DFT results

optB88-vdW//rev-vdW-DF2 predicts that Cl-precovered (10.3 atoms/nm²), Si-terminated C54-TiSi2(111) with adsorbed SiH3 (1.36 nm² cell) (remark: the same calculation in rev-vdW-DF2 missed its lab check on clean surfaces; the surface itself rearranges; the layer rearranges into a lower form than its reference; the layer has a lower arrangement that the search missed; may include a further rebuilding of the surface) has an E_f (vs. SiH4(g), H2(g)) of 0.26 eV and a ΔE_ads relative to the clean surface (positive = weaker adsorption) of 0.61 eV.

LAK + Landauer transport predicts that O interstitial at the asymmetric Σ23 (5 -14 3)/(-5 -13 6) grain boundary in bcc Mo (40.5° misorientation) (site ranked 45 of 86 from the most stable by a learned potential, 0.66 solute atoms per nm²) (remark: the same calculation in r2SCAN missed its lab check on pure metals' clean boundaries) has a RA_doped − RA_clean of 0.039 fΩ m², an ASR (area-specific resistance) of 1.01 fΩ m², a 1 − T̄ for electrons incident from the (5 -14 3) grain (T̄ = mean transmission probability) of 54.7 %, a 1 − T̄ for electrons incident from the (-5 -13 6) grain (T̄ = mean transmission probability) of 53.9 % and a Landauer conductance divided by cross-sectional area of 0.5356 ×10¹⁵ S/m².

r2SCAN-D4//ωB97X-D3(BJ) predicts that gaseous In(C5Me5)Me (name: methyl(pentamethylcyclopentadienyl)indium) (remark: not checked against measurements) has an IP_vert of 5.93 eV, an adiabatic ionization potential of 5.56 eV and a vertical electron affinity EA_v of 0.83 eV.

r2SCAN+rVV10 gives the reaction Si-O + HF → Si-F + H-O of one molecule with one Si-O bond in borosilicate glass with a 4:15 molar ratio of boron to silicon (model composition Si30B8O72) (at one 1.63 Å bond picked for a low product, with the attacked Si bonded to 4 O, and the leaving O to 1 B and 1 Si at an angle of 137° to the bond) (remark: this method missed its lab check on reaction energies; the glass is a bond-switching model) an energy of reaction from the separated gas molecule and glass, negative when energetically favored of -1.05 eV.

LAK on r2SCAN geometries gives a Zn atom (bonded to 4 O and 1 H; to 5 O without the defect; 1.92 Å from the defect) at interstitial H (charge -1; as H on metal; nearest metals In at 1.9 Å, Zn at 1.9 Å, Zn at 2.5 Å, In at 3.2 Å and In at 3.3 Å) in InGaZnO4 quenched into the amorphous state at 3 K ps⁻¹ (remark: such values missed their lab check; a learned potential made the glass; usually not the lowest form at this charge; includes a lasting rearrangement of the glass; the sign means little, as η is near 1) a nuclear quadrupole coupling constant C_Q of ⁶⁷Zn of 17.3 MHz.

HSE06-D3(BJ)//r2SCAN+rVV10 gives the etch step (*Si)2(*SiCl)SiCl + HCl(g) → (*Si)2SiCl2 + *SiHCl (HCl breaking the Si-Si dimer bond; doped with P; P in place of a subsurface Si, two bonds from the site) on Si(100)-2×1 with the dangling bond of every dimer atom saturated by one Cl (1.18 nm² cell) (remark: not checked against measurements; a state is metallic, and so sensitive to the k-mesh; for very heavy doping, and the dopant's effect is uncertain by about 0.1 eV; its electronic state is in doubt) a reaction energy from separated reactants to product of 0.02 eV.

DFT-r2SCAN gives an O atom (bonded to 2 In and 2 Zn; 2.52 Å from the defect) at an O vacancy (charge 0; the missing O was bonded to 2 In and 2 Zn; nearest metals In at 1.4 Å, Zn at 1.8 Å, Zn at 2.6 Å, In at 2.6 Å and Zn at 3.1 Å) in amorphous mixed oxide of indium, gallium and zinc in the atomic proportions 5:1:3 (remark: not checked against measurements; a learned potential made the glass; with the core hole its sign may differ) an O 1s BE shift (initial state only) vs. mean O BE of the defect-free film of 0.10 eV and an O 1s binding energy shift in the initial-state approximation, relative to the same atom without the defect of 0.15 eV.

HSE06 on r2SCAN geometries gives an In atom (neighbours O at 2.12, 2.13, 2.16, 2.18 and 2.34 Å; H at 1.98 Å; nearest metal In at 3.16 Å; 1.98 Å from the defect) at interstitial H (charge -1; as H on metal; nearest metals In at 2.0 Å, In at 2.0 Å, In at 2.7 Å, In at 3.1 Å and In at 3.2 Å) in amorphous In-Zn oxide (In:Zn = 5:1) (remark: such values missed their lab check, which had only other elements; a learned potential made the glass; usually not the lowest form at this charge; includes a lasting rearrangement of the glass; the sign means little, as η is near 1) a quadrupole coupling constant C_Q of ¹¹⁵In of -156 MHz and an EFG tensor asymmetry of 0.95.

HSE06-D3(BJ)//r2SCAN+rVV10 gives the reaction NH3(g) → NH2* + H* (dissociative adsorption; NH2 goes to the Al atom and H to the N atom) at two bonded surface atoms (bare Al and bare N) on clean GaN(10-10) (1.32 nm² cell) (remark: r2SCAN+rVV10 missed its lab check on barriers; a state may be no true minimum) a reverse barrier of 1.16 eV.

r2SCAN molecular dynamics predicts that one impact of a neutral 14 eV Ar atom on graphite(0001) slab (incident at 45° from the normal, on a line that passes 1.42 Å from C at the top and 0.43 Å from C at the top, slab at 0 K, depths below the host's highest atom, negative above it) (remark: one trajectory, not a mean) has an instantaneous projectile kinetic energy (t = 1.3 fs) of 14.03 eV, an instantaneous projectile kinetic energy (t = 9.2 fs) of 13.86 eV, an instantaneous projectile kinetic energy (t = 17.2 fs) of 12.97 eV, an instantaneous projectile kinetic energy (t = 25.7 fs) of 10.39 eV, an instantaneous projectile kinetic energy (t = 31.5 fs) of 8.26 eV and an instantaneous projectile kinetic energy (t = 35.7 fs) of 7.06 eV.

ωB97M-V//ωB97X-D3(BJ) gives the gas-phase dissociation Ru(allyl)Br(CO)3 → Ru(allyl)Br(CO)2 + CO (remark: not checked against measurements) a BDE at 0 K of 1.43 eV.

rev-vdW-DF2 gives solid Ru(C12H13)(C5Me5) (C12H13 has SMILES CC1(C)C=CC=C2C=CC=C[C-]21) (molecular crystal, space group P21/c, 4 formula units per primitive cell) a mean bond length ⟨d(Ru–C)⟩ of 2.207 Å, a shortest C···H contact between neighbouring molecules of 2.68 Å, a closest intermolecular H···H contact of 2.29 Å and a closest intermolecular C···C contact of 3.48 Å.

ωB97M-V//ωB97X-D3(BJ) gives gaseous SnMe3(OMe) (name: methoxotrimethyltin) (remark: the ion is at best metastable) a proportion of the added electron's orbital lying outside the occupied shells of the free atoms at the optimized anion geometry of 6 % and a r.m.s. radius of the attached electron's orbital in the geometry-optimised anion of 2.2 Å.

DFT-PBEsol gives Y:ZrO2, monoclinic P21/c, with Y on 6.25% of cation sites, compensating V_O on 1.56% and uncompensated V_O on 1.56% of O sites (stress-free, one quasi-random Zr30Y2O62 cell) (remark: not checked against measurements) an orientationally averaged static dielectric constant, clamped cell of 20.3, a mean electronic dielectric constant of 5.43, a smallest principal component of the clamped static dielectric tensor of 17.2, an intermediate principal low-frequency dielectric constant at constant strain, ionic plus electronic of 20.8 and a maximum principal value of the clamped static dielectric tensor (constant strain) of 23.0.

HSE06 on r2SCAN geometries gives an In atom (neighbours O at 2.10, 2.12, 2.28 and 2.30 Å; nearest metal Ga at 3.22 Å; 2.1 Å from the defect) with the most spin in its sphere at an O vacancy (charge +1; the missing O was bonded to 4 In; nearest metals In at 2.1 Å, In at 2.2 Å, In at 2.6 Å, In at 2.6 Å and In at 3.7 Å) in amorphous mixed oxide of indium, gallium and zinc in the atomic proportions 3:1:1 (remark: not checked against measurements; a learned potential made the glass; the structure isn't a minimum in HSE06; it may ionize in a larger cell; this method's Ga and In couplings were 30 to 70% too small in two measured radicals; the isotropic part lacks core polarization; this form is never the stable one in HSE06) a ¹¹⁵In isotropic hyperfine coupling constant of 2593 MHz, a smallest-magnitude principal value of the ¹¹⁵In hyperfine tensor of 2536 MHz, a ¹¹⁵In A-tensor principal value (middle by absolute value) of 2541 MHz and a principal value of A(¹¹⁵In) with the largest magnitude of 2704 MHz.

transition-state theory on r2SCAN-D4//PBE0-D3(BJ) predicts that the gas-phase reaction GeMe3Et → GeHMe3 + C2H4 (remark: not checked against measurements) has a lg(k∞/s⁻¹) at T = 200 °C of -28.7, a lg(k∞/s⁻¹) at T = 300 °C of -21.4 and a lg(k∞/s⁻¹) at T = 400 °C of -16.2.

transition-state theory with Eckart tunneling on ωB97M-V//ωB97X-D3(BJ) gives the gas-phase formation of Ta(CH3O)Cl4 and HCl from TaCl5 and CH3OH by protonolysis (remark: this method missed its lab check on rates; overstated, as the saddle lies below the reactants) a log₁₀[k∞(100 °C)/(cm³ molec⁻¹ s⁻¹)] of -12.6, a log₁₀[k∞(200 °C)/(cm³ molec⁻¹ s⁻¹)] of -12.9, a log₁₀[k∞(300 °C)/(cm³ molec⁻¹ s⁻¹)] of -13.0 and a log₁₀[k∞(400 °C)/(cm³ molec⁻¹ s⁻¹)] of -13.0.

DFT-r2SCAN predicts that the bound O–vacancy pair, with the vacancy on the N site, in TiN [Fm-3m, #225] (O next to 6 Ti) (remark: not checked against measurements) has an Eb of interstitial O to the vacancy (no ZPE, Eb > 0 for attraction) of 6.65 eV and a ZPE-corrected binding energy of interstitial oxygen to the vacancy (positive for attraction) of 6.71 eV.

PBEsol on rescaled r2SCAN geometries gives a suspended (100)-oriented film, 1.17 nm in thickness, of NbP [I4_1md, #109] (7 atomic layers) (remark: functionals differ widely on its moments) a DOS at EF of 0.368 states/(eV atom).

PBE0-D3(BJ) on r2SCAN+rVV10 geometries gives the reaction Si-O + NH3 → Si-NH2 + H-O of one molecule with one Si-O bond in borophosphosilicate glass with three B and two P to 14 Si (modelled as Si28B6P4O75) (at one 1.63 Å bond picked for a low transition state, with the attacked Si bonded to 4 O, and the leaving O to 1 P and 1 Si at an angle of 151° to the bond) (remark: the glass is a bond-switching model) a computed zone-centre energy gap of the cell prior to the molecule's arrival of 7.81 eV, a computed zone-center band gap of the supercell with the intact molecule next to the reaction site of 7.66 eV, a computed transition-state band gap at Γ of 6.60 eV and a computed supercell band gap at Γ in the product state of 7.43 eV.

DFT-r2SCAN predicts that Ca replacing Si (Ca_Si) in 4H-SiC [P6_3mc, #186] (in its lowest form at each charge) (remark: the spin is unsure; not checked against measurements) has a lowest eigenvalue of the elastic dipole tensor in charge state 0 (positive for lattice expansion) of 16.0 eV, a P2 (q = 0), elastic dipole tensor eigenvalue with P1 ≤ P2 ≤ P3 (positive for expansion) of 20.6 eV and a highest principal component of the elastic dipole tensor, P_max (charge state 0, positive for expansion of the host) of 20.6 eV.

DFT-HSE06 gives Se interstitial inside the layer of free-standing monolayer 2H-MoSe2 (remark: the same atoms are lower as another defect; not checked against measurements) a binding energy of the free neutral atom to the sheet (positive if bound) of -3.18 eV.

r2SCAN ΔSCF on r2SCAN+rVV10 geometries predicts that an N atom (bonded to 2 C, and to Si of the surface) of intact adsorbed pyridine on dried a-SiO2 with strained, exposed Si atoms and 1.4 free OH groups per nm² (coverage 0.69 per nm²) (remark: not checked against measurements; one small patch, and a learned potential made the glass; the surface is metastable, as it has a lower form) has a core-level N 1s binding-energy shift (relative to N bonded to 2 C in gaseous pyridine) of 2.43 eV, an initial-state part of the N 1s shift (relative to N bonded to 2 C in gaseous pyridine) of 3.37 eV and a final-state (screening) part of the N 1s shift (relative to N bonded to 2 C in gaseous pyridine) of -0.94 eV.

rev-vdW-DF2 predicts that atomic O on the Si-terminated tetragonal MoSi2(112) surface (1.2 O atoms/nm², most stable site) has a wavenumber ν̃ of the lowest of three localised oxygen vibrations in a static lattice of 191 cm-1, an O vibrational frequency (second highest of three modes, frozen lattice) of 519 cm-1 and an O local vibrational mode (LVM) frequency, highest of three, host frozen of 574 cm-1.

DFT (LDA) predicts that wurtzite ZnO doped with 25% Cd on the cation sites ((0001) film at +1% biaxial strain, one quasi-random Zn36Cd12O48 cell, single domain) (remark: not checked against measurements; the gap is narrow, which makes responses unsure) has a stiffness coefficient C11 of 195 GPa, a stiffness coefficient C12 of 127 GPa, a stiffness coefficient C13 of 114 GPa, a stiffness coefficient C33 of 181 GPa and a stiffness coefficient C44 of 33 GPa.

rev-vdW-DF2 predicts that Si/Ti-terminated Ti5Si3(0001) with adsorbed CH3Cl (remark: the program warned about an electronic state; some starts fell apart, so it may be short-lived) has a shortest Cl-Ti distance (adsorbate Cl, surface Ti) of 2.54 Å, a C–H bond distance in the adsorbate of 1.09 Å and a C–Cl bond distance in the adsorbate of 1.82 Å.

DFT-r2SCAN gives a Ga atom (with a share of the trapped electrons; neighbours O at 1.85, 1.90 and 1.95 Å; nearest metal In at 2.61 Å; 2.29 Å from the defect) at interstitial H (charge -1; as a hydroxyl; nearest metals Zn at 2.3 Å, Ga at 2.3 Å, Zn at 2.6 Å, Zn at 2.7 Å and In at 2.7 Å) in amorphous In-Ga-Zn oxide (In:Ga:Zn = 4:2:3) (remark: not checked against measurements; a learned potential made the glass; metals trap two of the electrons, and in HSE06 such forms are almost never as stable as charge +1; without the cell's charged background, about 0.2 eV higher per unit of positive charge; with the core hole its sign may differ) a Ga 1s BE shift (initial state only) vs. mean Ga BE of the defect-free film of 0.32 eV and a Ga 1s binding energy shift in the initial-state approximation, relative to the same atom without the defect of 0.19 eV.

r2SCAN-D4//ωB97X-D3(BJ) gives the electron-induced dipolar dissociation of gaseous YCl3(CO) into Cl⁻ and YCl2(CO)⁺ (remark: not checked against measurements) a 0 K thermochemical limit for the reaction of 7.99 eV.

DFT-r2SCAN gives an In atom (bonded to 5 O; 3.48 Å from the defect) at an O vacancy (charge 0; the missing O was bonded to 1 In, 2 Ga and 1 Zn; nearest metals Ga at 1.6 Å, In at 1.6 Å, Zn at 1.9 Å, Ga at 3.2 Å and Ga at 3.2 Å) in amorphous mixed oxide of indium, gallium and zinc in the atomic proportions 1:2:1 (remark: not checked against measurements; a learned potential made the glass; includes a lasting rearrangement of the glass; with the core hole its sign may differ) an In 1s BE shift (initial state only) vs. mean In BE of the defect-free film of 0.07 eV and an In 1s binding energy shift in the initial-state approximation, relative to the same atom without the defect of 0.12 eV.

r2SCAN+rVV10 predicts that a surface Al atom (bonded to 6 Ru and 4 Al, and to Ru of the adsorbate; level with the adsorbate-free surface's top heavy atom; one of 2 alike) beside reacted Ru(EtCp)2 (split into C14H17Ru (on Al and Ru) and H (on Ru)) on pristine RuAl(110) (coverage 1.00 per nm²) (remark: other products may be lower) has a minimum Al–Ru bond length of 2.54 Å, a longest Al–Ru bond of 2.65 Å, a d_min(Al–Al) of 2.91 Å, a longest Al–Al bond of 2.99 Å and a distance from surface Al to the bonded Ru atom of the adsorbate of 2.64 Å.

DFT-r2SCAN predicts that fluorite CoSi2 Σ11 (113)[1-10] STGB containing C substituted for Si (1.07 solute atoms per nm²) has a shortest carbon-silicon distance of 1.88 Å, a shortest carbon-cobalt distance of 2.13 Å and a solute-induced expansion normal to the boundary (relative to the clean boundary) of -0.06 Å.

r2SCAN+rVV10 predicts that polar orthorhombic (Pca21) HfO2 (clamped to the polar phase's (011) plane at -3% biaxial strain, in its own lowest orientation) (remark: not checked against measurements) has a shortest edge length of the pseudo-cubic unit cell of 5.030 Å, an intermediate-length cell edge in the pseudocubic setting of 5.031 Å and a longest pseudocubic lattice parameter of 5.074 Å.